DFT results

When Mo4Ru in I4/m, No. 87 is calculated with PBEsol, the formation energy is 0.1 eV/atom.
When Al6AsPS4 in C2/m, No. 12 is calculated with HSE06, the formation energy is -0.5 eV/atom.
When LaRu2RhB2 in Cmmm, No. 65 is calculated with r²SCAN, the formation energy is -0.6 eV/atom.
When Ag3SbS2Se2 in C2, No. 5 is calculated with PET-OMAD-S (machine-learned potential), the formation energy is -0.1 eV/atom.
When Sr2Pb4Sb3As in Cm, No. 8 is calculated with PET-OMAD-S (machine-learned potential), the formation energy is -0.4 eV/atom.
We ran LDA on CaCu2SiS4 in I-42m, No. 121 and found that its formation energy is -1.0 eV/atom.
When NbWSi in Pnma, No. 62 is calculated with PBEsol, the formation energy is -0.5 eV/atom.
When TiMo4Al3 in I4/mmm is calculated with r²SCAN, the formation energy is -0.1 eV/atom.
When BeZn3S4 in P-43m, No. 215 is calculated with MACE-MPA-0+D3(BJ) (machine-learned potential), the formation energy is -0.9 eV/atom.
When K6O2Te in P-31m is calculated with HSE06, the formation energy is -1.0 eV/atom.
When BaSrSb2O4Cl2 in Amm2 is calculated with LDA, the formation energy is -2.4 eV/atom.
When Zn2Cd3HgO6 in P1 is calculated with PBEsol, the formation energy is -1.0 eV/atom.
When AlNiP in I4/mmm, No. 139 is calculated with PET-OMat-S (machine-learned potential), the formation energy is -0.4 eV/atom.
When Mo6RuCu in Pm-3 is calculated with HSE06 (remark: doubtful: it includes the strain energy of another functional's geometry), the formation energy is 0.2 eV/atom.
We ran r²SCAN on InB4NSb4 in R3m and found that its formation energy is 0.2 eV/atom.
We ran r²SCAN on SnGe3Se2Te2 in R3m, No. 160 (remark: doubtful: it includes the strain energy of another functional's geometry) and found that its formation energy is -0.1 eV/atom.
When SrPdZn2In in Imm2 is calculated with AM05, the formation energy is -0.3 eV/atom.
When Ta4AlSi in I422, No. 97 is calculated with r²SCAN, the formation energy is -0.4 eV/atom.
We ran TPSS on KH2PO3S in Cm, No. 8 (remark: doubtful: it includes the strain energy of another functional's geometry) and found that its formation energy is -1.5 eV/atom.
We ran vdW-DF-cx on Zr2NbIn in P4/mmm, No. 123 and found that its formation energy is -0.2 eV/atom.
When ZnTa3B8 in P6/mmm, No. 191 is calculated with r2SCAN-L, the formation energy is -0.4 eV/atom.
We ran HSE06 on InVO4 in I41/amd and found that its formation energy is -2.1 eV/atom.
We ran PBEsol on Sc3In2GaN6 in Amm2, No. 38 and found that its formation energy is -0.9 eV/atom.
We ran r²SCAN on ordered PbSe0.2Te0.8 in R-3m, No. 166 and found that its formation energy is -0.5 eV/atom.
We ran MACE-MPA-0 (machine-learned potential) on K6Au4BrCl in I4/mmm and found that its formation energy is -0.8 eV/atom.
When K2NaRhI4Br2 in C2/m, No. 12 is calculated with r2SCAN+D3(BJ), the formation energy is -1.4 eV/atom.
When fluorite-type LaH2 in Fm-3m, No. 225 is calculated with HSE06, the formation energy is -0.7 eV/atom. Measurements on it find a formation enthalpy of -208 kJ/mol (298 K).
When AgMnO2 in P2/c, No. 13 is calculated with GAM (remark: doubtful: it includes the strain energy of another functional's geometry), the formation energy is -0.8 eV/atom.
When Sc2ZrGa in P4/mmm is calculated with r²SCAN, the formation energy is -0.4 eV/atom.
When Zr3Pd4As4 in I-42m, No. 121 is calculated with r²SCAN, the formation energy is -0.8 eV/atom.
When InAl2NAs2 in Immm is calculated with HSE06, the formation energy is -0.1 eV/atom.
When L10 VIr in P4/mmm, No. 123 is calculated with PET-MAD-S 1.6 (machine-learned potential), the formation energy is -0.5 eV/atom.